Simulation summary

We ran DFT-PBEsol on a neutral Hf-on-Ga antisite (HfGa) (site 3 of 3) in Hf-Ga compound HfGa$_2$ (#65) (36-atom cell) and found that its density of states within about 0.4 eV of the Fermi level is 0.403 states/eV per atom. We ran MS0 on a P substitutional on As (PAs) (9-fold site) in calcium rhodium arsenide CaRh$_6$As$_4$ (#187) (1 in 12) and found that its density of states within about 0.4 eV of the Fermi level is 0.447 states/eV per atom. When the thallium cadmium antimonide TlCdSb (#62) is calculated with vdW-DF-C09, the density of states within about 0.4 eV of the Fermi level is 0.161 states/eV per atom. We ran DFT-HSE06 on In$_2$Ga$_{13}$Al$_9$N$_{15}$P$_9$ (#8) (middle pair) and found that its density of states within about 0.4 eV of the Fermi level is 0.040 states/eV per atom. We ran BLYP on the tantalum iridium silicide TaIrSi (#62) and found that its density of states within about 0.4 eV of the Fermi level is 0.320 states/eV per atom. When a Fe substitutional on Ni (FeNi) in zirconium nickel silicide ZrNi$_2$Si$_2$ (#139) (1 in 10) is calculated with r2SCAN+rVV10, the density of states within about 0.4 eV of the Fermi level is 0.562 states/eV per atom. When Ti$_4$GaC$_2$As (#187) is calculated with r2SCAN+SOC, the density of states within about 0.4 eV of the Fermi level is 0.470 states/eV per atom. We ran WC on Zn substituting for In (6-fold site) in In3Bi3S8 (R-3m) (1 in 6) and found that its density of states within about 0.4 eV of the Fermi level is 0.202 states/eV per atom. When Ti$_3$S$_5$Te (#157) is calculated with vdW-DF-cx, the density of states within about 0.4 eV of the Fermi level is 0.326 states/eV per atom. When a neutral Ga monovacancy (VGa) (site 1 of 3) in La-Ir-Au-Ga compound La$_2$IrAu$_3$Ga$_4$ (#115) (30-atom cell) is calculated with BEEF-vdW, the density of states within about 0.4 eV of the Fermi level is 0.626 states/eV per atom. When P substituting for S (site 2 of 4) in Mo3SnS4Se4 (P3m1) (1 in 12) is calculated with GFN1-xTB (tight binding), the density of states within about 0.4 eV of the Fermi level is 0.359 states/eV per atom. We ran DFT-r2SCAN on a neutral Pd-on-Si antisite (PdSi) in platinum palladium silicide PtPdSi (#129) (24-atom cell) and found that its density of states within about 0.4 eV of the Fermi level is 0.344 states/eV per atom. When the Au-Cd compound Au$_7$Cd$_3$ (#12) is calculated with vdW-DF, the density of states within about 0.4 eV of the Fermi level is 0.273 states/eV per atom. We ran DFT-r2SCAN on a neutral Pt-on-Co antisite (PtCo) in Mn-Fe-Co-Pt compound Mn$_3$Fe$_3$CoPt (#25) (32-atom cell) and found that its density of states within about 0.4 eV of the Fermi level is 0.842 states/eV per atom, its spin polarisation near the Fermi level is -12.46 %, its net spin moment of the cell is 78.07 μB and its largest spin moment on one atom is 3.288 μB. We ran DFT-HSE06 on a neutral Co monovacancy (VCo) in Rh-Co compound Rh$_3$Co (#194) (24-atom cell) and found that its density of states within about 0.4 eV of the Fermi level is 0.701 states/eV per atom, its spin polarisation near the Fermi level is -20.21 % and its largest spin moment on one atom is 2.483 μB. When the scandium cadmium nitride Sc$_{25}$Cd$_2$N$_{27}$ (#139) (middle pair) is calculated with DFT-r2SCAN, the density of states within about 0.4 eV of the Fermi level is 0.176 states/eV per atom and the interaction energy of the pair (negative for attraction) is 0.100 eV. When Al4NPAs2 (Pmm2) is calculated with DFT (LDA), the density of states within about 0.4 eV of the Fermi level is 0.047 states/eV per atom. We ran r2SCAN+SOC on a Mo substitutional on Nb (MoNb) in Nb-W-Co compound Nb$_2$WCo$_9$ (#123) (1 in 8) and found that its density of states within about 0.4 eV of the Fermi level is 0.784 states/eV per atom. We ran DFT (LDA) on the Mg-Ir-Zn compound Mg$_6$IrZn (#139) and found that its density of states within about 0.4 eV of the Fermi level is 0.318 states/eV per atom, its shear modulus (Hill average) is 30.23 GPa, its Young's modulus (Hill average) is 77.68 GPa, its elastic constant C11 is 123.8 GPa, its elastic constant C12 is 19.27 GPa and its elastic constant C13 is 52.24 GPa. We ran DFT-HSE06 on a neutral Ca monovacancy (VCa) in Ca-Zn-Ga-Al compound Ca$_2$Zn$_3$Ga$_4$Al (#115) (40-atom cell) and found that its density of states within about 0.4 eV of the Fermi level is 0.243 states/eV per atom. When a Se substitutional on P (SeP) in Sc$_2$PAs (#166) (1 in 13) is calculated with optPBE-vdW, the density of states within about 0.4 eV of the Fermi level is 0.150 states/eV per atom. When a neutral Pt vacancy (site 2 of 2) in WPt3 (Pmmn) (32-atom cell) is calculated with DFT-PBEsol, the density of states within about 0.4 eV of the Fermi level is 0.594 states/eV per atom. We ran DFT-PBEsol on Al$_5$N$_4$P (#119) and found that its density of states within about 0.4 eV of the Fermi level is 0.087 states/eV per atom. When a neutral Sr monovacancy (VSr) in strontium molybdenum nickel phosphide SrMoNiP$_2$ (#119) (25-atom cell) is calculated with DFT-r2SCAN, the density of states within about 0.4 eV of the Fermi level is 0.500 states/eV per atom.